DFT results

According to harmonic transition-state theory on rev-vdW-DF2, the CH3C(CH)O + O → CH3C(C)O + OH reaction with all species adsorbed on Cu(111) (remark: this method missed its lab check on barriers) has a log10 of the forward rate constant in s⁻¹ (200 °C, per site at unit coverages) of 1.4, a log10 of the forward rate constant in s⁻¹ (300 °C, per site at unit coverages) of 3.4, a log10 of the forward rate constant in s⁻¹ (400 °C, per site at unit coverages) of 4.9 and a log10 of the backward rate constant in s⁻¹ (300 °C, per site at unit coverages) of 5.1.
At the harmonic transition-state theory on RPBE//rev-vdW-DF2 level, cleavage of iodine from surface-bound SiI2CH2CHCH2, with SiICH2CHCH2 and I both staying adsorbed, on NiSi2(111) terminated by silicon shows a log10 of the forward rate constant in s⁻¹ (200 °C) of 6.5, a log10 of the forward rate constant in s⁻¹ (300 °C) of 7.6, a log10 of the forward rate constant in s⁻¹ (400 °C) of 8.4 and a log10 of the backward rate constant in s⁻¹ (300 °C, per site at unit coverages) of 4.1.
According to harmonic transition-state theory on RPBE//rev-vdW-DF2, the CH3CH + O → CH2CH + OH reaction with all species adsorbed on Rh(111) has a log10 of the forward rate constant in s⁻¹ (200 °C, per site at unit coverages) of -2.4, a log10 of the forward rate constant in s⁻¹ (300 °C, per site at unit coverages) of 0.2, a log10 of the forward rate constant in s⁻¹ (400 °C, per site at unit coverages) of 2.1 and a log10 of the backward rate constant in s⁻¹ (300 °C, per site at unit coverages) of 3.9.
At the harmonic transition-state theory on rev-vdW-DF2 level, AlH3Cl* → AlH2Cl* + H* on Ir(111) (remark: this method missed its lab check on barriers; a bond is so stretched that an adsorbate may be little more than its pieces; no saddle was found on the path) shows a log10 of the forward rate constant in s⁻¹ (200 °C) of 12.1, a log10 of the forward rate constant in s⁻¹ (300 °C) of 12.4, a log10 of the forward rate constant in s⁻¹ (400 °C) of 12.6 and a log10 of the backward rate constant in s⁻¹ (300 °C, per site at unit coverages) of 12.3.
At the harmonic transition-state theory on r2SCAN+rVV10//rev-vdW-DF2 level, the reaction OSiO* → SiO* + O* on Si-terminated tetragonal MoSi2(112) (remark: the same calculation in rev-vdW-DF2 missed its lab check on barriers; the surface itself rearranges) shows a log10 of the forward rate constant in s⁻¹ (200 °C) of -0.5, a log10 of the forward rate constant in s⁻¹ (300 °C) of 1.9, a log10 of the forward rate constant in s⁻¹ (400 °C) of 3.5 and a log10 of the backward rate constant in s⁻¹ (300 °C, per site at unit coverages) of 8.5.
At the harmonic transition-state theory on rev-vdW-DF2 level, the Langmuir–Hinshelwood step N(CH3)2* + H2O* → HN(CH3)2* + OH* on Mo(111) (remark: this method missed its lab check on barriers) shows a log10 of the forward rate constant in s⁻¹ (200 °C, per site at unit coverages) of 9.4, a log10 of the forward rate constant in s⁻¹ (300 °C, per site at unit coverages) of 9.8, a log10 of the forward rate constant in s⁻¹ (400 °C, per site at unit coverages) of 10.1 and a log10 of the backward rate constant in s⁻¹ (300 °C, per site at unit coverages) of 6.9.
According to harmonic transition-state theory on RPBE//rev-vdW-DF2, the elementary step CH2C* + * → CHC* + H* on θ-CuAl2(001) with Al termination has a log10 of the forward rate constant in s⁻¹ (200 °C) of -1.1, a log10 of the forward rate constant in s⁻¹ (300 °C) of 1.5 and a log10 of the forward rate constant in s⁻¹ (400 °C) of 3.2.
At the harmonic transition-state theory on r2SCAN+rVV10//rev-vdW-DF2 level, Al(CH3)2F* → Al(CH3)2* + F* on Al/Co-terminated CoAl(110) (remark: the same calculation in rev-vdW-DF2 missed its lab check on barriers; the slab's lower magnetic state isn't used) shows a log10 of the forward rate constant in s⁻¹ (200 °C) of 9.4, a log10 of the forward rate constant in s⁻¹ (300 °C) of 10.1, a log10 of the forward rate constant in s⁻¹ (400 °C) of 10.6, a log10 of the backward rate constant in s⁻¹ (300 °C, per site at unit coverages) of 11.9 and a log10 of the reaction probability per collision from the gas (300 °C) of 0.0.
According to harmonic transition-state theory on RPBE//rev-vdW-DF2, CH3C(CH)O* → CH3CCH* + O* on N/Ti-terminated TiN(100) has a log10 of the forward rate constant in s⁻¹ (200 °C) of -0.9, a log10 of the forward rate constant in s⁻¹ (300 °C) of 1.7, a log10 of the forward rate constant in s⁻¹ (400 °C) of 3.6 and a log10 of the backward rate constant in s⁻¹ (300 °C, per site at unit coverages) of 10.6.
At the harmonic transition-state theory on r2SCAN+rVV10//rev-vdW-DF2 level, N2(a) → 2 N(a) over Ru(0001) predosed with F to 11.8 atoms/nm² (surface cell area 1.02 nm²) (remark: the same calculation in rev-vdW-DF2 missed its lab check on clean surfaces' barriers) shows a log10 of the forward rate constant in s⁻¹ (200 °C) of -22.5, a log10 of the forward rate constant in s⁻¹ (300 °C) of -16.5, a log10 of the forward rate constant in s⁻¹ (400 °C) of -12.3, a log10 of the backward rate constant in s⁻¹ (300 °C, per site at unit coverages) of -13.1 and a log10 of the reaction probability per collision from the gas (300 °C, if the layer doesn't block it) of -29.2.
According to harmonic transition-state theory on optB88-vdW//rev-vdW-DF2, the reaction Al(CH3)3* + WF6* → Al(CH3)3F* + WF5* on W(110) (remark: the same calculation in rev-vdW-DF2 missed its lab check on barriers; an adsorbed state has a lower form, perhaps behind a barrier; no saddle, as the path falls straight to the products; further bonds break past the saddle) has a log10 of the forward rate constant in s⁻¹ (200 °C, per site at unit coverages) of 13.0, a log10 of the forward rate constant in s⁻¹ (300 °C, per site at unit coverages) of 13.1 and a log10 of the forward rate constant in s⁻¹ (400 °C, per site at unit coverages) of 13.1.
At the harmonic transition-state theory on r2SCAN+rVV10//rev-vdW-DF2 level, the Al(C2H5)I* fragmentation step giving AlI* + C2H5* on an Al3Sc(111) slab with an Al/Sc mixed termination (remark: the same calculation in rev-vdW-DF2 missed its lab check on barriers) shows a log10 of the forward rate constant in s⁻¹ (200 °C) of 0.4, a log10 of the forward rate constant in s⁻¹ (300 °C) of 2.4, a log10 of the forward rate constant in s⁻¹ (400 °C) of 3.8 and a log10 of the backward rate constant in s⁻¹ (300 °C, per site at unit coverages) of 4.9.
At the harmonic transition-state theory on rev-vdW-DF2 level, the reaction TaH2* + H* → TaH* + H2* on N-terminated ε-TaN(10-11) (remark: this method missed its lab check on barriers; freeing the products takes more than this barrier; an earlier saddle may be higher; a reactant or product has no intact minimum) shows a log10 of the forward rate constant in s⁻¹ (200 °C, per site at unit coverages) of -2.2, a log10 of the forward rate constant in s⁻¹ (300 °C, per site at unit coverages) of 0.6 and a log10 of the forward rate constant in s⁻¹ (400 °C, per site at unit coverages) of 2.5.
At the harmonic transition-state theory on RPBE//rev-vdW-DF2 level, *Ni(CH2CHCH2)2 + *H → *Ni(CH2CHCH2) + *CH3CHCH2 on the mixed Ni/Si-terminated NiSi(111) surface (remark: a much lower path may exist) shows a log10 of the forward rate constant in s⁻¹ (200 °C, per site at unit coverages) of -4.3, a log10 of the forward rate constant in s⁻¹ (300 °C, per site at unit coverages) of -1.2, a log10 of the forward rate constant in s⁻¹ (400 °C, per site at unit coverages) of 0.9 and a log10 of the backward rate constant in s⁻¹ (300 °C, per site at unit coverages) of -10.2.
According to harmonic transition-state theory on r2SCAN+rVV10//rev-vdW-DF2, the reaction CH2CC* → CHCC* + H* on Al/Ir-terminated IrAl(110) (remark: the same calculation in rev-vdW-DF2 missed its lab check on barriers) has a log10 of the forward rate constant in s⁻¹ (200 °C) of 0.8, a log10 of the forward rate constant in s⁻¹ (300 °C) of 3.0, a log10 of the forward rate constant in s⁻¹ (400 °C) of 4.5 and a log10 of the backward rate constant in s⁻¹ (300 °C, per site at unit coverages) of 7.0.
At the harmonic transition-state theory on rev-vdW-DF2 level, SiIN(CH3)2(ads) → SiN(CH3)2(ads) + I(ads) on Si-terminated C54-phase TiSi2(111) (remark: this method missed its lab check on barriers) shows a log10 of the forward rate constant in s⁻¹ (200 °C) of 9.2, a log10 of the forward rate constant in s⁻¹ (300 °C) of 10.0, a log10 of the forward rate constant in s⁻¹ (400 °C) of 10.6 and a log10 of the backward rate constant in s⁻¹ (300 °C, per site at unit coverages) of 9.4.
At the harmonic transition-state theory on rev-vdW-DF2 level, CH3C(O)CHCCH2* → CH3CO* + CH2CCH* on Si-terminated IrSi(011) (b < a < c) (remark: this method missed its lab check on barriers) shows a log10 of the forward rate constant in s⁻¹ (200 °C) of 3.7, a log10 of the forward rate constant in s⁻¹ (300 °C) of 5.2, a log10 of the forward rate constant in s⁻¹ (400 °C) of 6.2, a log10 of the backward rate constant in s⁻¹ (300 °C, per site at unit coverages) of 7.5 and a log10 of the reaction probability per collision from the gas (300 °C) of 0.0.
According to harmonic transition-state theory on rev-vdW-DF2, the surface reaction cyclo[CH2CH2CH2CH2CH2]* → cyclo[CH2CH2CH2CH2CH]* + H* over the Al-terminated (110) plane of Al3Ti (remark: this method missed its lab check on barriers) has a log10 of the forward rate constant in s⁻¹ (200 °C) of -2.4, a log10 of the forward rate constant in s⁻¹ (300 °C) of 0.1, a log10 of the forward rate constant in s⁻¹ (400 °C) of 1.9, a log10 of the backward rate constant in s⁻¹ (300 °C, per site at unit coverages) of 4.8 and a log10 of the reaction probability per collision from the gas (300 °C) of -12.4.
According to harmonic transition-state theory on optB88-vdW//rev-vdW-DF2, the reaction CH3NH* → CH3* + NH* on Si-terminated tetragonal WSi2(112) (remark: the same calculation in rev-vdW-DF2 missed its lab check on barriers; the surface itself rearranges) has a log10 of the forward rate constant in s⁻¹ (200 °C) of -11.7, a log10 of the forward rate constant in s⁻¹ (300 °C) of -7.5, a log10 of the forward rate constant in s⁻¹ (400 °C) of -4.5 and a log10 of the backward rate constant in s⁻¹ (300 °C, per site at unit coverages) of -14.2.
At the harmonic transition-state theory on optB88-vdW//rev-vdW-DF2 level, the dissociation of adsorbed Nb(CH3O)3 into adsorbed Nb(CH3O)2 and CH3O on the Si-terminated NbSi2(10-12) surface (remark: the same calculation in rev-vdW-DF2 missed its lab check on barriers; the surface itself rearranges) shows a log10 of the forward rate constant in s⁻¹ (200 °C) of 10.8, a log10 of the forward rate constant in s⁻¹ (300 °C) of 11.2, a log10 of the forward rate constant in s⁻¹ (400 °C) of 11.4 and a log10 of the backward rate constant in s⁻¹ (300 °C, per site at unit coverages) of 6.9.
At the harmonic transition-state theory on rev-vdW-DF2 level, the PH3* → PH2* + H* step on the Si-terminated PtSi(011) slab (axes b < a < c) (remark: this method missed its lab check on barriers) shows a log10 of the forward rate constant in s⁻¹ (200 °C) of 9.7, a log10 of the forward rate constant in s⁻¹ (300 °C) of 10.2, a log10 of the forward rate constant in s⁻¹ (400 °C) of 10.6, a log10 of the backward rate constant in s⁻¹ (300 °C, per site at unit coverages) of 2.0 and a log10 of the reaction probability per collision from the gas (300 °C) of -0.1.
According to harmonic transition-state theory on r2SCAN+rVV10//rev-vdW-DF2, MoO2(NH3)* → MoO(NH3)* + O* on the Mo/N-terminated β-Mo2N(001) surface (remark: the same calculation in rev-vdW-DF2 missed its lab check on barriers) has a log10 of the forward rate constant in s⁻¹ (200 °C) of -4.1, a log10 of the forward rate constant in s⁻¹ (300 °C) of -1.2, a log10 of the forward rate constant in s⁻¹ (400 °C) of 0.8 and a log10 of the backward rate constant in s⁻¹ (300 °C, per site at unit coverages) of 10.6.
At the harmonic transition-state theory on RPBE//rev-vdW-DF2 level, loss of the cyclo-CCHCHCHCH ligand from Ni(cyclo-CCHCHCHCH)(CH2CHCH2)* to the Ni(111) surface, leaving Ni(CH2CHCH2)* (remark: no saddle, and the path may rise further) shows a log10 of the forward rate constant in s⁻¹ (200 °C) of 6.1, a log10 of the forward rate constant in s⁻¹ (300 °C) of 7.3, a log10 of the forward rate constant in s⁻¹ (400 °C) of 8.2 and a log10 of the backward rate constant in s⁻¹ (300 °C, per site at unit coverages) of 11.7.
At the harmonic transition-state theory on r2SCAN+rVV10//rev-vdW-DF2 level, the surface reaction SiCl2I(a) → SiClI(a) + Cl(a) on the Si termination of TiSi(210) (unit cell axes b < c < a) (remark: the same calculation in rev-vdW-DF2 missed its lab check on barriers) shows a log10 of the forward rate constant in s⁻¹ (200 °C) of 10.8, a log10 of the forward rate constant in s⁻¹ (300 °C) of 11.2, a log10 of the forward rate constant in s⁻¹ (400 °C) of 11.4 and a log10 of the backward rate constant in s⁻¹ (300 °C, per site at unit coverages) of 9.9.